compound, case, theory, remark, "bottleneck energy of the easiest permeation path through the glass, relative to the permeant in vacuum [eV]", Ea for diffusion (highest transition state on the easiest route through the glass vs. the most stable site) [eV]
densified amorphous SiO2, "one CO2 molecule, at one cell's bottleneck, in a ring of 8 Si and 8 O atoms, centred 1.85 Å from the nearest atom of the undisturbed glass, closest contact C to O 2.39 Å", PBE0-D3(BJ) on r²SCAN+rVV10 geometries, not checked against measurements; the glass is a bond-switching model, 2.21, 2.15